Relaxed structures from a DFT study of the reaction SiHCl3* → SiCl3* + H* on Si-terminated NiSi2(111) precovered with 8.7 Cl per nm²

They can include metastable forms and reference structures, such as a clean host or a free molecule. Learned potentials proposed many of the starting structures, and made any amorphous part.

A slab (Cl10Ni36Si72), relaxed in rev-vdW-DF2 with the first 54 atoms held:
118
Lattice="11.5344 0 0 -5.7672 9.9891 0 0 0 30" pbc="T T F"
Si 0 2.22 6
Si 3.845 2.22 6
Si 7.69 2.22 6
Si -1.922 5.55 6
Si 1.922 5.55 6
Si 5.767 5.55 6
Si -3.845 8.879 6
Si 0 8.879 6
Si 3.845 8.879 6
Ni 1.922 1.11 6.785
Ni 5.767 1.11 6.785
Ni 9.612 1.11 6.785
Ni 0 4.44 6.785
Ni 3.845 4.44 6.785
Ni 7.69 4.44 6.785
Ni -1.922 7.769 6.785
Ni 1.922 7.769 6.785
Ni 5.767 7.769 6.785
Si 0 0 7.57
Si 3.845 0 7.57
Si 7.69 0 7.57
Si -1.922 3.33 7.57
Si 1.922 3.33 7.57
Si 5.767 3.33 7.57
Si -3.845 6.659 7.57
Si 0 6.659 7.57
Si 3.845 6.659 7.57
Si 1.922 1.11 9.139
Si 5.767 1.11 9.139
Si 9.612 1.11 9.139
Si 0 4.44 9.139
Si 3.845 4.44 9.139
Si 7.69 4.44 9.139
Si -1.922 7.769 9.139
Si 1.922 7.769 9.139
Si 5.767 7.769 9.139
Ni 0 0 9.924
Ni 3.845 0 9.924
Ni 7.69 0 9.924
Ni -1.922 3.33 9.924
Ni 1.922 3.33 9.924
Ni 5.767 3.33 9.924
Ni -3.845 6.659 9.924
Ni 0 6.659 9.924
Ni 3.845 6.659 9.924
Si 0 2.22 10.709
Si 3.845 2.22 10.709
Si 7.69 2.22 10.709
Si -1.922 5.55 10.709
Si 1.922 5.55 10.709
Si 5.767 5.55 10.709
Si -3.845 8.879 10.709
Si 0 8.879 10.709
Si 3.845 8.879 10.709
Si -1.896 3.312 12.304
Si 1.953 3.305 12.308
Si 5.78 3.321 12.292
Si -3.813 6.657 12.289
Si 0.034 6.658 12.287
Si 3.878 6.658 12.286
Si -5.727 9.97 12.279
Si -1.884 9.965 12.277
Si 1.951 9.987 12.265
Ni 7.691 2.212 13.018
Ni -1.89 5.56 13.042
Ni -3.796 8.864 13.041
Ni 0.056 8.871 13.028
Ni 3.877 8.878 13.029
Ni 0.034 2.176 13.071
Ni 3.877 2.172 13.06
Ni 1.962 5.555 13.055
Ni 5.796 5.559 13.055
Si 0.025 4.425 13.753
Si 3.885 4.4 13.775
Si 7.721 4.432 13.829
Si 1.964 1.069 13.915
Si 9.603 1.094 13.873
Si -1.862 7.789 13.903
Si 1.966 7.775 13.892
Si 5.809 7.789 13.854
Si 5.789 1.073 13.953
Si 7.661 2.221 15.401
Si 0.134 8.85 15.42
Si 3.841 8.862 15.415
Si 3.896 2.094 15.537
Si -0.051 2.163 15.501
Si 1.971 5.475 15.49
Si 5.828 5.524 15.497
Si -1.904 5.556 15.492
Si -3.757 8.865 15.455
Ni 3.915 4.347 15.995
Ni 0.003 4.392 15.973
Ni 7.724 4.415 16.093
Ni 5.834 7.765 16.109
Ni 1.853 1.1 16.186
Ni 9.514 1.103 16.174
Ni 2.007 7.621 16.175
Ni -1.817 7.789 16.18
Ni 5.826 1.024 16.3
Si -1.902 3.334 16.944
Si 1.929 3.355 16.858
Si 0.005 6.534 16.934
Si 3.986 6.518 16.904
Si 5.612 9.922 16.912
Si 5.794 3.298 16.992
Si -3.767 6.647 16.989
Si 7.731 0.647 17.594
Si -1.336 9.607 17.62
Cl 2.12 8.596 18.242
Cl 2.513 0.463 18.3
Cl 1.983 3.556 18.917
Cl 5.496 3.443 19.034
Cl -1.524 3.499 18.97
Cl 0.082 6.287 18.985
Cl 4.153 6.409 18.972
Cl -3.784 6.671 19.064
Cl 7.835 1.34 19.547
Cl -0.753 9.352 19.613
